We ran DD-PBE0 on HSE06 geometries on Be replacing Si (Be_{Si}) in zinc-blende silicon carbide (3C polytype, charge 0, spin 1, about C2v symmetry, nucleus: Be with 2 C at 1.78 to 1.79 Å, part of the defect, 2.11 Å from the atom with the most spin) and found that its isotropic part of the beryllium-9 hyperfine coupling tensor is 3.59 MHz, its ⁹Be anisotropic hyperfine parameter b (A∥ = a + 2b) is 0.77 MHz, its beryllium-9 nuclear quadrupole coupling constant (NQCC) is -1.55 MHz and its net unpaired spin inside the atomic Voronoi polyhedron is 0.128 electrons. We ran r²SCAN on HSE06 geometries on a Be–Be defect pair (Be_{B}–Be_{B}) in h-boron nitride (at the measured lattice, charge +1, spin 3/2, about C1 symmetry, nucleus: Be with 3 N at 1.54 to 1.58 Å, part of the defect, 1.58 Å from the atom with the most spin) and found that its isotropic part of the beryllium-9 hyperfine coupling tensor is 2.32 MHz, its ⁹Be anisotropic hyperfine parameter b (A∥ = a + 2b) is -0.57 MHz, its beryllium-9 nuclear quadrupole coupling constant (NQCC) is 2.29 MHz and its net unpaired spin inside the atomic Voronoi polyhedron is 0.009 electrons. When a Be–Zr defect pair (Be_{Al}–Zr_{Al}) in AlN (aluminum nitride) (charge +1, spin 1/2, about C1 symmetry, nucleus: Be with 3 N at 1.68 to 1.72 Å, part of the defect, 2.61 Å from the atom with the most spin) is calculated with r²SCAN on HSE06 geometries, the isotropic part of the beryllium-9 hyperfine coupling tensor is 1.44 MHz, the ⁹Be anisotropic hyperfine parameter b (A∥ = a + 2b) is -0.49 MHz, the beryllium-9 nuclear quadrupole coupling constant (NQCC) is 1.94 MHz and the net unpaired spin inside the atomic Voronoi polyhedron is 0.004 electrons. We ran DFT-HSE06 on Be replacing Al (Be_{Al}) in alpha-aluminum oxide (R-3c) (charge 0, spin 1/2, about C1 symmetry, nucleus: Be with 3 O at 1.59 to 1.61 Å, part of the defect, 2.74 Å from the atom with the most spin) and found that its isotropic part of the beryllium-9 hyperfine coupling tensor is 0.35 MHz, its ⁹Be anisotropic hyperfine parameter b (A∥ = a + 2b) is -0.43 MHz, its beryllium-9 nuclear quadrupole coupling constant (NQCC) is 1.97 MHz, its ηQ is 0.11, its net unpaired spin inside the atomic Voronoi polyhedron is -0.002 electrons and its atomic p spin population ρp (PAW sphere) is -0.001 electrons. When Al on Ga's site next to Be on Ga's site in β-Ga2O3 (C2/m) (charge 0, spin 1/2, on the Ga site with 4 O at a mean 1.84 Å and the Ga site with 6 O at a mean 2.00 Å, about C1 symmetry, nucleus: Be with 3 O at 1.60 to 1.65 Å, part of the defect, 2.01 Å from the atom with the most spin) is calculated with r²SCAN on HSE06 geometries, the isotropic part of the beryllium-9 hyperfine coupling tensor is 2.33 MHz, the ⁹Be anisotropic hyperfine parameter b (A∥ = a + 2b) is -0.85 MHz, the beryllium-9 nuclear quadrupole coupling constant (NQCC) is 1.28 MHz and the net unpaired spin inside the atomic Voronoi polyhedron is -0.008 electrons.